Simulation summary

Task: estimate the DFT (r2SCAN) result for ordered CdSe0.8S0.2 [P3m1].
Answer: lattice thermal conductivity in its best direction at 300 K by the Boltzmann equation in r2SCAN 5.88 W/(m K)

Q: What does DFT (r2SCAN) give for AgScSe2 [P2_12_12_1]?
A: The lattice thermal conductivity in its best direction at 300 K by the Boltzmann equation in r2SCAN is 0.91 W/(m K).

Q: What does DFT (r2SCAN) give for Li4Ca3Si2N6 [C2/m]?
A: The lattice thermal conductivity in its best direction at 300 K by the Boltzmann equation in r2SCAN is 5.04 W/(m K).

Q: What does r²SCAN+rVV10 give for Si2Te [P2/c] (temperature: 300) (remark: without scattering by electrons)?
A: The lattice thermal conductivity in its best direction at 300 K by the Boltzmann equation in r2SCAN is 15.36 W/(m K), the mean lattice thermal conductivity with one isotope of each element at 300 K by the Boltzmann equation in r2SCAN is 8.03 W/(m K), the lattice thermal conductivity along a at 300 K by the Boltzmann equation in r2SCAN is 15.21 W/(m K), the lattice thermal conductivity along b at 300 K by the Boltzmann equation in r2SCAN is 1.08 W/(m K) and the lattice thermal conductivity along c at 300 K by the Boltzmann equation in r2SCAN is 6.66 W/(m K).

Task: estimate the DFT (r2SCAN) result for AgCuHgSiS4 [I-4].
Answer: lattice thermal conductivity in its best direction at 300 K by the Boltzmann equation in r2SCAN 0.91 W/(m K)

Q: What does DFT (r2SCAN) give for Cu2InGaSe4 [I-42m]?
A: The lattice thermal conductivity in its best direction at 300 K by the Boltzmann equation in r2SCAN is 7.16 W/(m K).

Q: What does DFT (r2SCAN) give for CdZn3S4 [I-42m] (temperature: 300)?
A: The lattice thermal conductivity in its best direction at 300 K by the Boltzmann equation in r2SCAN is 14.24 W/(m K), the mean lattice thermal conductivity with one isotope of each element at 300 K by the Boltzmann equation in r2SCAN is 14.60 W/(m K), the share of the heat-carrying phonons' scattering that is by four-phonon collisions at 300 K by the Boltzmann equation in r2SCAN is 17.4 %, the free path beyond which half of the heat is carried at 300 K by the Boltzmann equation in r2SCAN is 220.8 nm, the lattice thermal conductivity along a at 300 K by the Boltzmann equation in r2SCAN is 14.24 W/(m K) and the lattice thermal conductivity along b at 300 K by the Boltzmann equation in r2SCAN is 14.24 W/(m K).

Q: What does DFT (r2SCAN) give for Co4MnS8 [F-43m] (temperature: 300) (remark: without scattering by electrons or spins; metallic, and in good metals electrons carry most of the heat; the lattice part leaves out scattering by electrons, so may be too high)?
A: The lattice thermal conductivity in its best direction at 300 K by the Boltzmann equation in r2SCAN is 13.56 W/(m K), the mean lattice thermal conductivity with one isotope of each element at 300 K by the Boltzmann equation in r2SCAN is 13.61 W/(m K), the lattice thermal conductivity along a at 300 K by the Boltzmann equation in r2SCAN is 13.56 W/(m K), the lattice thermal conductivity along b at 300 K by the Boltzmann equation in r2SCAN is 13.56 W/(m K) and the lattice thermal conductivity along c at 300 K by the Boltzmann equation in r2SCAN is 13.56 W/(m K).

Task: estimate the DFT (r2SCAN) result for scheelite ZrGeO4 (temperature: 300).
Answer: lattice thermal conductivity in its best direction at 300 K by the Boltzmann equation in r2SCAN 14.97 W/(m K), mean lattice thermal conductivity with one isotope of each element at 300 K by the Boltzmann equation in r2SCAN 13.41 W/(m K), share of the heat-carrying phonons' scattering that is by four-phonon collisions at 300 K by the Boltzmann equation in r2SCAN 1.9 %, free path beyond which half of the heat is carried at 300 K by the Boltzmann equation in r2SCAN 32.0 nm, lattice thermal conductivity along a at 300 K by the Boltzmann equation in r2SCAN 14.97 W/(m K) and lattice thermal conductivity along b at 300 K by the Boltzmann equation in r2SCAN 14.97 W/(m K)

Q: What does DFT (r2SCAN) give for CdZnTeS [R3m]?
A: The lattice thermal conductivity in its best direction at 300 K by the Boltzmann equation in r2SCAN is 11.22 W/(m K).

Task: estimate the r²SCAN+rVV10 result for kesterite Cu2ZnSiTe4.
Answer: lattice thermal conductivity in its best direction at 300 K by the Boltzmann equation in r2SCAN 8.83 W/(m K)

Q: What does DFT (r2SCAN) give for ZnAl2SnP4 [I-42m]?
A: The lattice thermal conductivity in its best direction at 300 K by the Boltzmann equation in r2SCAN is 37.25 W/(m K).

Q: What does DFT (r2SCAN) give for Ag2MgGeS4 [Pc] (temperature: 300)?
A: The lattice thermal conductivity in its best direction at 300 K by the Boltzmann equation in r2SCAN is 0.62 W/(m K), the mean lattice thermal conductivity with one isotope of each element at 300 K by the Boltzmann equation in r2SCAN is 0.59 W/(m K), the share of the heat-carrying phonons' scattering that is by four-phonon collisions at 300 K by the Boltzmann equation in r2SCAN is 26.6 %, the free path beyond which half of the heat is carried at 300 K by the Boltzmann equation in r2SCAN is 15.7 nm, the lattice thermal conductivity along a at 300 K by the Boltzmann equation in r2SCAN is 0.61 W/(m K) and the lattice thermal conductivity along b at 300 K by the Boltzmann equation in r2SCAN is 0.54 W/(m K).

Task: estimate the DFT (r2SCAN) result for Si2BP [I-42d].
Answer: lattice thermal conductivity in its best direction at 300 K by the Boltzmann equation in r2SCAN 164.96 W/(m K)

Q: What does r²SCAN+rVV10 give for LaSbS3 [P2_1/c]?
A: The lattice thermal conductivity in its best direction at 300 K by the Boltzmann equation in r2SCAN is 1.14 W/(m K).

Task: estimate the DFT (r2SCAN) result for Mg2GaSbO6 [R3] (temperature: 300).
Answer: lattice thermal conductivity in its best direction at 300 K by the Boltzmann equation in r2SCAN 11.30 W/(m K), mean lattice thermal conductivity with one isotope of each element at 300 K by the Boltzmann equation in r2SCAN 11.07 W/(m K), share of the heat-carrying phonons' scattering that is by four-phonon collisions at 300 K by the Boltzmann equation in r2SCAN 3.4 %, free path beyond which half of the heat is carried at 300 K by the Boltzmann equation in r2SCAN 65.4 nm, lattice thermal conductivity along a at 300 K by the Boltzmann equation in r2SCAN 11.30 W/(m K) and lattice thermal conductivity along b at 300 K by the Boltzmann equation in r2SCAN 11.30 W/(m K)